DFT results

PET-OMat-S (machine-learned potential) predicts that Cr1 Ru2 [#12] has a compression modulus of 261 GPa. PET-OMat-S (machine-learned potential) gives Mo1 Nb4 [#87] a Hill-averaged shear modulus GH of 23.49 GPa, a Young's modulus E in the Hill approximation of 67.60 GPa, a C11 of 226.3 GPa, a C12 of 175.5 GPa, a C13 of 145.1 GPa and a C33 of 272.8 GPa. r²SCAN predicts that LiNbRhTl [F-43m] has a compression modulus of 147 GPa. HSE gives Ca1 K2 Mn1 O8 V2 [#164] a calculated electronic band gap of 4.36 eV. evGW0@r2SCAN predicts that B-tantala has a calculated electronic band gap of 4.93 eV. Experimentally, Ta2O5 (phase not stated) has a band gap of 3.85 eV (crystalline). r²SCAN predicts that Mo3 Nb5 [#123] (-2.4% uniaxial strain along [001], other dimensions held) has an average nearest-neighbor distance of 2.758 Å, a shortest Nb–X distance (X in the first shell) of 2.750 Å and a distance from Nb to its farthest first-shell neighbor of 3.238 Å. GGA-PBEsol gives Al1 Au2 Sn1 Y1 [#129] (on the lattice of YAu2GaAl) (remark: doubtful) a near-Fermi-level density of states (DOS, window half-width ≈ 0.2 eV) of 0.277 states/eV per atom. GGA-PBEsol gives C2 Nb1 Si1 [#156] a near-Fermi-level density of states (DOS, window half-width ≈ 0.4 eV) of 0.396 states/eV per atom.